Simulation summary

Task: estimate the DFT (PBEsol) result for RbCs2K2F5 in C2/m, monoclinic.
Answer: average ε_∞ 2.242 and isotropically averaged refractive index n(λ → ∞) 1.498

Q: What does r2SCAN meta-GGA give for BeCdSSe in Pmc2_1, orthorhombic?
A: The average ε_∞ is 5.691 and the isotropically averaged refractive index n(λ → ∞) is 2.385.

Q: What does r2SCAN meta-GGA give for K2RuO2Cl4 in I4/mmm, tetragonal?
A: The average ε_∞ is 3.046 and the isotropically averaged refractive index n(λ → ∞) is 1.745.

Task: estimate the DFT (PBEsol) result for LaAlSe2 in P21/m (remark: doubtful).
Answer: average ε_∞ 14.21 and isotropically averaged refractive index n(λ → ∞) 3.769

Q: What does DFT (PBEsol) give for Mg2CdSe3 in Cmc21?
A: The average ε_∞ is 5.439 and the isotropically averaged refractive index n(λ → ∞) is 2.332.

Q: What does DFT (PBEsol) give for AlPS2TeSe in P1, triclinic (2/2 superlattice) (remark: doubtful)?
A: The average ε_∞ is 7.560 and the isotropically averaged refractive index n(λ → ∞) is 2.750.

Q: What does r2SCAN meta-GGA give for potassium bifluoride (KHF2) in R-3m, rhombohedral?
A: The average ε_∞ is 1.669, the isotropically averaged refractive index n(λ → ∞) is 1.292 and the extraordinary minus ordinary refractive index is 0.044.
Experimentally, KHF2 (I4/mcm) has a refractive index of 1.352 (at 589 nm, middle principal value).

Q: What does DFT (PBEsol) give for Cu3TaSeS2Te in Cm, monoclinic?
A: The average ε_∞ is 7.684 and the isotropically averaged refractive index n(λ → ∞) is 2.772.

Task: estimate the r2SCAN meta-GGA result for Mg2CdHgZnS5 in Cm, monoclinic.
Answer: average ε_∞ 5.127 and isotropically averaged refractive index n(λ → ∞) 2.264

Task: estimate the r2SCAN meta-GGA result for LiAg4F5 in I4/m, tetragonal (remark: doubtful).
Answer: average ε_∞ 4.576 and isotropically averaged refractive index n(λ → ∞) 2.139

Q: What does r2SCAN+D3(BJ)-ATM give for MgZnTe2 in Pmc2_1, orthorhombic?
A: The average ε_∞ is 6.168 and the isotropically averaged refractive index n(λ → ∞) is 2.483.

Q: What does DFT (PBEsol) give for In2AlGaSe6 in P1 (remark: doubtful)?
A: The average ε_∞ is 8.111 and the isotropically averaged refractive index n(λ → ∞) is 2.848.

Task: estimate the DFT (PBEsol) result for Sr2Hf3S8 in C2/m.
Answer: average ε_∞ 6.616 and isotropically averaged refractive index n(λ → ∞) 2.572

Q: What does r2SCAN+D3(BJ)-ATM give for TiS2Br2 in C2/m, monoclinic (remark: doubtful)?
A: The average ε_∞ is 5.889 and the isotropically averaged refractive index n(λ → ∞) is 2.427.

Task: estimate the r2SCAN meta-GGA result for ZnWO4 in I41/a.
Answer: average ε_∞ 4.653, isotropically averaged refractive index n(λ → ∞) 2.157 and extraordinary minus ordinary refractive index -0.135
Measurements on ZnWO4 (P2/c) find a refractive index of 2.19 (single crystal, at 633 nm).

Q: What does DFT (PBEsol) give for CsGaAsH in P3m1, trigonal (remark: doubtful: two programs disagree under PBEsol)?
A: The average ε_∞ is 8.612 and the isotropically averaged refractive index n(λ → ∞) is 2.935.

Task: estimate the r2SCAN meta-GGA result for cubic Hf3N4 in I-43d (-3% uniaxial strain along [110]) (remark: doubtful).
Answer: average ε_∞ 10.13 and isotropically averaged refractive index n(λ → ∞) 3.183

Task: estimate the SOGGA11 result for rubidium hydrosulfide (RbHS) in P2_1/m, monoclinic ((010) biaxial strain, ε = +1.5%).
Answer: average ε_∞ 2.521 and isotropically averaged refractive index n(λ → ∞) 1.588

Q: What does DFT (PBEsol) give for GaSc2AlN4 in Cm, monoclinic?
A: The average ε_∞ is 8.685 and the isotropically averaged refractive index n(λ → ∞) is 2.947.

Q: What does DFT (PBEsol) give for CaInCl3 in Cmcm?
A: The average ε_∞ is 3.873 and the isotropically averaged refractive index n(λ → ∞) is 1.968.

Task: estimate the r2SCAN+D3(BJ) result for Lu3GaC2F4 in Cm, monoclinic.
Answer: average ε_∞ 5.064 and isotropically averaged refractive index n(λ → ∞) 2.250

Task: estimate the r2SCAN+D3(BJ)-ATM result for AgZnHgI5 in P1, triclinic.
Answer: average ε_∞ 4.285 and isotropically averaged refractive index n(λ → ∞) 2.070

Task: estimate the DFT (PBEsol) result for KIBr2 in R-3m, rhombohedral.
Answer: average ε_∞ 4.047, isotropically averaged refractive index n(λ → ∞) 2.012 and extraordinary minus ordinary refractive index 0.676

Q: What does DFT (PBEsol) give for RbTaSe2 in P-6m2 (remark: doubtful)?
A: The average ε_∞ is 12.30, the direction-averaged lattice contribution to the thermal conductivity at 300 K is 5.972 W/mK, the in-plane (⊥ c) lattice thermal conductivity at 300 K is 7.104 W/mK, the lattice thermal conductivity κ_L along c at 300 K is 3.707 W/mK, the average κ_L at 300 K (isotopically pure) is 6.096 W/mK and the isotropically averaged refractive index n(λ → ∞) is 3.507.